Computed values

compound; system; theory; remark; result
thin-film AlN(0001) capacitor (wurtzite phase, SrO-terminated SrVO3(001) electrodes, short-circuited); 8 cation planes thick, cubic perovskite SrVO3 strained to fit the film, single domain, at the interface that the polarization points toward; r2SCAN+rVV10; "not checked against measurements; an electrode reconstructed; an interface reacted"; "areal density of contacts between aluminum in the film and oxygen in the electrode 6.7 per nm²; shortest Al(film)–O(electrode) distance 1.74 Å; average Al(film)–O(electrode) contact distance 1.75 Å; areal density of contacts between aluminum in the film and strontium in the electrode 20.0 per nm²; shortest Al(film)–Sr(electrode) distance 3.04 Å; average Al(film)–Sr(electrode) contact distance 3.43 Å"
hexagonal wurtzite AlN(0001) slab between the O-terminated (101) surfaces of two RuO2 electrodes shorted together; 8 cation planes thick, rutile RuO2 strained to fit the film, single domain, at the interface that the polarization points toward; r2SCAN+rVV10; "not checked against measurements; an electrode reconstructed; an interface reacted"; "areal density of contacts between aluminum in the film and oxygen in the electrode 8.0 per nm²; shortest Al(film)–O(electrode) distance 1.77 Å; average Al(film)–O(electrode) contact distance 1.80 Å; areal density of contacts between aluminum in the film and ruthenium in the electrode 12.0 per nm²; shortest Al(film)–Ru(electrode) distance 2.61 Å; average Al(film)–Ru(electrode) contact distance 2.88 Å"